Simulation summary

Calculations on a regular In-O bond near the boundary between an amorphous SiO2 layer and its amorphous InGaZnO4 underlayer (model 2) (0.4 Å into the amorphous SiO2 from interface 1, total charge 0, reaction: In-O + HF → In-F + H-O) with RPBE (remark: one path at one site in one model; the bonds that change differ from those named; not checked against measurements) yield an energy of the initial state with respect to the neutral site plus free HF of 0.44 eV.

With r2SCAN+rVV10, we obtain for regular Hf-O bond near the a-HfO2/a-SiO2 interface (2.1 Å into the amorphous HfO2 from interface 1, total charge 0, reaction: Hf-O + HF → Hf-F + H-O) (remark: one path at one site in one model; not checked against measurements) an energy of the initial state with respect to the neutral site plus free HF of -0.32 eV, a relative energy of the transition state (zero: separated neutral site and HF gas molecule) of 0.80 eV and an energy of the final state with respect to the neutral site plus free HF of 0.74 eV.

With r2SCAN, we obtain for an O vacancy near the interface of a HfO2 and SiO2 bilayer on Si(001), HfO2 outermost (0.7 Å into the amorphous SiO2 from interface 1, the upper (001) face of Si against SiO2, total charge 0, reaction: Si-Si + HF → Si-F + H-Si) (remark: one path at one site in one model; an end point may not be fully relaxed; the reactants have a lower arrangement; not checked against measurements) an energy of the initial state with respect to the neutral site plus free HF of -0.27 eV.

Calculations on an O vacancy near the interface of SiO2 on Si0.75Ge0.25(001) strained to Si (0.1 Å into the amorphous SiO2 from interface 1, total charge 0, reaction: Si-Si + HF → Si-F + H-Si) with RPBE (remark: one path at one site in one model; not checked against measurements) yield an energy of the initial state with respect to the neutral site plus free HF of 0.45 eV, a relative energy of the transition state (zero: separated neutral site and HF gas molecule) of 2.07 eV and an energy of the final state with respect to the neutral site plus free HF of -0.35 eV.

Calculations on a regular Zn-O bond near the interface of amorphous HfO2 on amorphous In3GaZn2O8 (0.9 Å into the amorphous HfO2 from interface 1, total charge 0, reaction: among the atoms of Zn-O + HF, a step that breaks O-H and Hf-O and forms Zn-O, O-Hf and O-H) with r2SCAN (remark: one path at one site in one model; not checked against measurements) yield an energy of the initial state with respect to the neutral site plus free HF of -0.96 eV and an energy of the final state with respect to the neutral site plus free HF of -1.50 eV.

Calculations on regular Hf-O bond near the a-HfO2/a-In2O3 interface (2.0 Å into the amorphous HfO2 from interface 1, total charge 0, reaction: among the atoms of Hf-O + HF, a step that breaks In-O, In-O, In-O, In-O, In-O, Hf-O, Hf-O, Hf-F, Hf-O, Hf-O and Hf-F and forms In-O, In-O, In-O, In-O, Hf-O, Hf-O, Hf-F, Hf-F, Hf-O and Hf-O) with HISS (remark: one path at one site in one model; may include a change elsewhere in the stack; not checked against measurements) yield an energy of the initial state with respect to the neutral site plus free HF of -1.16 eV and an energy of the final state with respect to the neutral site plus free HF of -0.49 eV.

With r2SCAN+rVV10, we obtain for regular Zn-O bond near the a-HfO2/a-InGaZnO4 interface (0.4 Å into the amorphous HfO2 from interface 1, total charge 0, reaction: among the atoms of Zn-O + HF, a step that breaks Ga-O, Ga-O, Zn-O, Zn-O, O-H, Hf-O and Hf-O and forms Zn-O, O-H and Hf-O) (remark: one path at one site in one model; not checked against measurements) an energy of the initial state with respect to the neutral site plus free HF of -1.49 eV and an energy of the final state with respect to the neutral site plus free HF of -1.64 eV.

With RPBE, we obtain for regular Al-O bond near the a-Al2O3/a-In3GaZn2O8 interface (0.0 Å into the amorphous Al2O3 from interface 1, total charge 0, reaction: among the atoms of Al-O + HF, a step that breaks Zn-O, Zn-O, O-H, O-Al and Al-O and forms Ga-O, Zn-O, Zn-O, Zn-O, O-H and Al-O) (remark: one path at one site in one model; may include a change elsewhere in the stack; not checked against measurements) an energy of the initial state with respect to the neutral site plus free HF of 0.41 eV and an energy of the final state with respect to the neutral site plus free HF of 0.26 eV.

With HSE06, we obtain for a regular Si-Si bond near the interface of SiO2 on Si(001) (model 3) (1.6 Å into the Si from interface 1, total charge 0, reaction: Si-Si + HF → Si-F + H-Si) (remark: one path at one site in one model; an end point may not be fully relaxed; not checked against measurements) an energy of the initial state with respect to the neutral site plus free HF of 0.01 eV, a relative energy of the transition state (zero: separated neutral site and HF gas molecule) of 1.91 eV and an energy of the final state with respect to the neutral site plus free HF of -0.13 eV.